Computed values

Crystal; Space group; System; Method; Remark; Result; measured
HgTeCl; P-1; ultrathin sheet, 1 layer; HSE06+D3; -; cleavage energy E_cl 0.31 J/m2; -
Sn2Zn3Au2; P6_3/mmc; -; GGA-PBEsol; -; D(E) averaged from about 0.4 eV below to about 0.4 eV above E_F 0.328 states/eV per atom; -
Mo3Ti5C2N2; C2; B substituting for C (next to 3 Mo and 3 Ti), 1 in 6; r²SCAN; -; D(E) averaged from about 0.4 eV below to about 0.4 eV above E_F 0.583 states/eV per atom; -
Al2GeO5; Pnnm; -; MACE-MPA-0 (machine-learned potential); -; formation energy -2.68 eV atom⁻¹; -
WTaTi3C5; R3m; neutral missing Ti atom (site 2 of 3), 40-atom cell, from the pure elements; GGA-PBEsol; doubtful: the cell's symmetry or starting geometry may have kept it from a lower structure; ΔE_f 7.76 eV; -
Y4SiAsS2; P2/m; Sn substituting for Si, 1 in 4; TM; -; D(E) averaged from about 0.4 eV below to about 0.4 eV above E_F 0.245 states/eV per atom; -
LaZrNi4Ga2; P-6m2; Fe substituting for Ni (10-fold site), 6.25% Fe; WC; -; D(E) averaged from about 0.4 eV below to about 0.4 eV above E_F 0.716 states/eV per atom; -
(010) ordered Cd0.25Zn0.75S0.75Te0.25 surface; Cm; 5.9 Å film; HSE; -; electron affinity 3.24 eV; -
GaInSe3; C2/m; ultrathin sheet, 2 layers; HSE03; -; CBM effective mass 0.20 mₑ; -
(001) Zn2AuLa surface; Cmcm; 10.1 Å film; r²SCAN; -; theoretical bandgap energy 0.00 eV; -
InBr2; Pnna; Pb substituting for In (4-fold site), 1 in 16; r²SCAN+SOC; doubtful: it includes the strain energy of another functional's geometry; substitution energy 1.61 eV; -
MgTe; R-3m; sheet, 1 layer; rVV10; -; theoretical bandgap energy 2.74 eV; bulk MgTe (phase not stated): band gap = 3.49 eV
(010) PtCuSb surface; Cmce; 12.0 Å film; HSE12s; -; E_vac − E_F 4.87 eV; -
Al4Ag2Ni; I4mm; -; PET-OMat-S (machine-learned potential); without LO-TO splitting; highest optical phonon frequency at Γ 299 cm⁻¹; -
GaCu2PtSc4; R-3m; Y substituting for Sc (14-fold site), 1 in 16; GGA-PBEsol; -; D(E) averaged from about 0.4 eV below to about 0.4 eV above E_F 0.681 states/eV per atom; -
AlScAgLiSe4; I-4; -; PET-OMAD-S (machine-learned potential); -; "c44 12.00 GPa; highest zone-center phonon frequency of the computed cell 348.2 cm⁻¹; excess enthalpy over a mechanical mixture of I-4 LiAgAl2Se4 and I-4 LiAgSc2Se4 4.980 meV/atom; Poisson's ratio ν_H in the Hill approximation 0.378; isotropic aggregate V_P 3.744 km/s; polycrystalline transverse sound velocity 1.656 km/s"; -
Al4Cu5Ni; P3m1; In substituting for Al (site 2 of 4), 25% In; vdW-DF-C09; doubtful; "total magnetization of the cell 0.195 Bohr magnetons; maximum spin magnetic moment on a single atom 0.191 Bohr magnetons"; -
As2Se3; -; Si substituting for As (6-fold site) in a sheet, 6.25% Si; PBEsol+D3(BJ); doubtful; "total magnetization of the cell 0.292 Bohr magnetons; maximum spin magnetic moment on a single atom 0.010 Bohr magnetons"; -
SnCu2MgTe4; P-42m; -; DFT-LDA; doubtful: it includes the strain energy of another functional's geometry; formation energy -0.13 eV atom⁻¹; -
Ir4La3P4; Immm; Pt substituting for Ir (4-fold site), 1 in 12; SCAN+rVV10; -; D(E) averaged from about 0.4 eV below to about 0.4 eV above E_F 0.359 states/eV per atom; -
AlGa5P2Sb4; P3m1; Cd substituting for Al, 1 in 4; DFT-LDA; doubtful: it includes the strain energy of another functional's geometry; substitution energy 0.84 eV; -
Nb4NiPt; P2/m; -; HSE; -; theoretical bandgap energy 0.00 eV; -
ZnScMg2; I4/mmm; -; r²SCAN; -; average volume per atom 20.2 Å3/atom; -
Ni2Pt2TiHf2As4; Pm; -; r²SCAN+rVV10; -; D(E) averaged from about 0.4 eV below to about 0.4 eV above E_F 0.322 states/eV per atom; -
(11-20) Cs2SiH6 surface; P-3m1; 5.7 Å film; HSE; -; electron affinity 1.47 eV; -
NiO; R-3m; Hf substituting for Ni, 1 in 14; optB86b-vdW+U; doubtful; "total magnetization of the cell 0.368 Bohr magnetons; maximum spin magnetic moment on a single atom 1.663 Bohr magnetons"; -
WGdO4Cl; C2/m; Te substituting for Cl, 1 in 4; r²SCAN; -; "total magnetization of the cell 29 Bohr magnetons; maximum spin magnetic moment on a single atom 6.764 Bohr magnetons"; -
Al2Ti6O; -; slab cut parallel to the (0001) plane, about 9 Å thick (on the ordered crystal's own axes), with Hf for the outermost Ti; PBEsol+DMFT; -; theoretical bandgap energy 0.00 eV; -
(100) Ag3AuLa3 surface; Imm2; 5.6 Å film; optPBE-vdW; -; D(E) averaged from about 0.2 eV below to about 0.2 eV above E_F 0.884 states/eV per atom; -
KRbS; Pnma; -; TASK; -; "theoretical max. energy gap near E_F 5.177 eV; theoretical energy gap between occupied and unoccupied states 5.177 eV"; -
(001) TiBaS4 surface; C2/c; 13.9 Å film; HISS; -; theoretical smallest direct gap 2.831 eV; -
(11-20) BiHgAs surface; R3m; 8.0 Å film; HSE12s+SOC; doubtful: this k-mesh is coarse for a metal; electron affinity 3.88 eV; -